DFT results

Crystal, Symmetry, Theory, Result
CsRbAu2Se2 (cesium rubidium gold selenide), #38, r2SCAN+rVV10, average Bader volume of Cs 36.1 Å^3; average Bader volume of Rb 28.7 Å^3; average Bader volume of Au 32.8 Å^3; average Bader volume of Se 34.4 Å^3
BaFTe2Y, #123, r2SCAN+rVV10, average Bader volume of Ba 30.3 Å^3; average Bader volume of Y 14.6 Å^3; average Bader volume of Te 47.9 Å^3; average Bader volume of F 16.6 Å^3
Sc-Co-Sn compound Sc8CoSn2, #71, DFT (r2SCAN), average Bader volume of Sc 15.2 Å^3; average Bader volume of Co 36.0 Å^3; average Bader volume of Sn 42.1 Å^3
RbPtWO6, Imma, DFT (r2SCAN), average Bader volume of Rb 28.6 Å^3; average Bader volume of Pt 11.6 Å^3; average Bader volume of W 8.6 Å^3; average Bader volume of O 13.9 Å^3
RbGaCl4 (rubidium gallium chloride), #62, r2SCAN+rVV10, average Bader volume of Rb 29.4 Å^3; average Bader volume of Ga 10.7 Å^3; average Bader volume of Cl 34.1 Å^3
C8H8ClNO6, #2, r2SCAN+rVV10, average Bader volume of C 9.6 Å^3; average Bader volume of H 4.5 Å^3; average Bader volume of O 16.6 Å^3; average Bader volume of N 13.2 Å^3; average Bader volume of Cl 5.4 Å^3
Er-Cd compound ErCd3, #63, DFT (r2SCAN), average Bader volume of Er 18.1 Å^3; average Bader volume of Cd 24.4 Å^3
HfZrSbAs, P-3m1, DFT (r2SCAN), average Bader volume of Hf 15.0 Å^3; average Bader volume of Zr 15.2 Å^3; average Bader volume of Sb 31.9 Å^3; average Bader volume of As 25.9 Å^3
V-Co-Zn compound V2Co2Zn, #127, DFT (r2SCAN), average Bader volume of V 9.9 Å^3; average Bader volume of Co 13.8 Å^3; average Bader volume of Zn 13.8 Å^3
Nb3V5Ir4B8, Pm, DFT (r2SCAN), average Bader volume of Nb 11.7 Å^3; average Bader volume of V 8.8 Å^3; average Bader volume of Ir 17.6 Å^3; average Bader volume of B 8.4 Å^3
Ti-Nb-Pd compound TiNbPd6, #123, DFT (r2SCAN), average Bader volume of Ti 9.8 Å^3; average Bader volume of Nb 12.9 Å^3; average Bader volume of Pd 16.3 Å^3
V6C5, P3112, DFT (r2SCAN), average Bader volume of V 8.7 Å^3; average Bader volume of C 10.9 Å^3